With HSE06 hybrid DFT, we obtain for a nearest-neighbor C$_{\mathrm{i}}$–Ga$_{\mathrm{Si}}$ pair in diamond cubic elemental silicon (remark: the host may rearrange around Ga_Si–C_i(+1)) a binding energy (positive if they attract) (Fermi level at the valence band's top) of 1.23 eV.

Calculations on a random substitutional alloy of In$_{0.875}$Mo$_{0.125}$P (#216) with r²SCAN+rVV10 yield a mixing energy of 57.0 meV/atom, an interaction parameter of 1.043 eV per shared site, a net spin moment of 0.00 μB/atom, a density of 4.79 g/cm³ and a volume above Vegard's law of 0.5 %.

Calculations on the point defect Cr$_{\mathrm{i}}$ in monoclinic hafnium(IV) oxide (#14) (under the most favorable growth conditions for the defect) with r²SCAN with HSE06 band edges yield a formation energy with Fermi level at valence band top (charge +6) of -6.80 eV, a formation energy with Fermi level at valence band top (charge +5) of -7.23 eV, a formation energy with Fermi level at valence band top (charge +4) of -7.08 eV, a formation energy with Fermi level at valence band top (charge +3) of -6.24 eV, a formation energy with Fermi level at valence band top (charge +2) of -4.09 eV and a formation energy with Fermi level at valence band top (charge +1) of -0.48 eV.

Calculations on the (001) surface of BaY2S4 (Pnma) (ending in S over BaS) with r²SCAN+rVV10 yield a surface energy of 0.83 J/m².

With r2SCAN meta-GGA, we obtain for the (001) surface plane of TmRuB$_{2}$ (#62) (Ru termination above Tm) a tensile surface stress averaged over directions of 1.7 N/m.

Calculations on the point defect Se$_{\mathrm{i}}$ in HgRh$_{2}$Se$_{4}$ (#227) (under the most favorable growth conditions for the defect) with r²SCAN with HSE06 band edges (remark: further charges may be stable) yield a formation energy with Fermi level in mid gap of 2.04 eV.

With HSE06 hybrid DFT, we obtain for the point defect Sc$_{\mathrm{i}}$ in YSc$_{2}$N$_{3}$ (#164) (remark: further charges may be stable) a transition level above valence band (+3/+2) of 0.91 eV, a transition level below conduction band (+3/+2) of 0.00 eV, a transition level above valence band (+2/+1) of 0.91 eV, a transition level below conduction band (+2/+1) of 0.00 eV, a transition level above valence band (+1/0) of 0.91 eV and a transition level below conduction band (+1/0) of 0.00 eV.

With r²SCAN+rVV10, we obtain for Sb$_{3}$AsS$_{6}$ (#26) a nearest neighbours (As–S) of 2.27 Å and a nearest neighbours (Sb–S) of 2.46 Å.

Calculations on the point defect V$_{\mathrm{Sr}}$ in Sr$_{3}$P$_{6}$O$_{6}$N$_{8}$ (#147) (2d site at fractional coordinates 1/3, 2/3, 0.12, in equilibrium with the competing phases the host would decompose into) with r²SCAN with HSE06 band edges yield a formation energy with Fermi level at valence band top (charge 0) of 5.62 eV, a formation energy with Fermi level at valence band top (charge -1) of 6.42 eV and a formation energy with Fermi level at valence band top (charge -2) of 7.43 eV.

Calculations on the point defect Sc$_{\mathrm{Mg}}$ in LiMg$_{2}$RuH$_{7}$ (#194) (chemical potentials set by the host's decomposition products) with r²SCAN with HSE06 band edges yield a formation energy with Fermi level in mid gap of -0.28 eV.

With r2SCAN meta-GGA, we obtain for the (112) surface of MgBeSn2P4 (I-4) (ending in 2 P (out of 3 P) over MgBeSn2) a work function of 5.18 eV.

With r²SCAN+U, we obtain for the (31$\bar{1}$) surface plane of monoclinic CuMnO$_{2}$ (CuMnO$_{2}$ termination above CuMnO$_{2}$, from the bulk band edges) an ionization potential of 4.74 eV.